Calculated properties

Calculations on the O_F defect in BaSr3F8 in Pm-3m, #221 with HSE06 yield a charge-state transition level (2+/1+) referenced to the VBM of 0.67 eV, a charge-state transition level (2+/1+) under the CBM of 7.96 eV, a charge-state transition level (1+/0) referenced to the VBM of 1.79 eV, a charge-state transition level (1+/0) under the CBM of 6.83 eV, a charge-state transition level (0/1−) referenced to the VBM of 4.46 eV and a charge-state transition level (0/1−) under the CBM of 4.17 eV. Calculations on Te_As–Te_As in zinc blende AlAs with HSE06 (remark: the host may rearrange around Te_As–Te_As(0)) yield a charge-state transition level (2+/0) referenced to the VBM of 1.91 eV and a charge-state transition level (2+/0) under the CBM of 0.18 eV. Calculations on Ga_As–V_As in ZB GaAs with r²SCAN (remark: Ga_As–v_As can rearrange into a lower defect) yield a charge-state transition level (2+/1+) referenced to the VBM of -0.11 eV, a charge-state transition level (1+/0) referenced to the VBM of 0.20 eV and a charge-state transition level (0/1−) referenced to the VBM of 0.32 eV. With HSE06, we obtain for the O_Cl defect in Cd2AsCl2 in P2_1/c, #14 (4e site (0.42, 0.2, 0.92)) a charge-state transition level (0/1−) referenced to the VBM of 0.03 eV and a charge-state transition level (0/1−) under the CBM of 1.88 eV. Calculations on the C_O defect in beta-PbO in Pbcm, #57 with DD-RSH-CAM yield a charge-state transition level (4+/3+) referenced to the VBM of 0.86 eV and a charge-state transition level (4+/3+) under the CBM of 2.53 eV. Calculations on Se vacancy in Zn4TeSe3 in R3m (site 3a at 0 0 0.56) with r²SCAN+rVV10 with HSE06 band edges (remark: further charges may be stable) yield a charge-state transition level (2+/0) referenced to the VBM of 0.45 eV, a charge-state transition level (2+/0) under the CBM of 1.07 eV, a charge-state transition level (0/2−) referenced to the VBM of 1.26 eV and a charge-state transition level (0/2−) under the CBM of 0.25 eV. Calculations on the Sb_Se defect in GaSe in C2/m, #12 (4i site at (0.34, 0, 0.32)) with r²SCAN+rVV10 with HSE06 band edges (remark: further charges may be stable) yield a charge-state transition level (0/1−) referenced to the VBM of 0.54 eV and a charge-state transition level (0/1−) under the CBM of 1.62 eV. Calculations on the V_S defect in BaTb2S4 in Pnma, #62 (Wyckoff site 4c, atomic coordinates 0.48, 0.25, 0.28) with r²SCAN+rVV10 with HSE06 band edges (remark: further charges may be stable; 4f levels left out) yield a charge-state transition level (2+/1+) referenced to the VBM of 2.45 eV, a charge-state transition level (2+/1+) under the CBM of 0.13 eV, a charge-state transition level (1+/0) referenced to the VBM of 2.55 eV and a charge-state transition level (1+/0) under the CBM of 0.03 eV.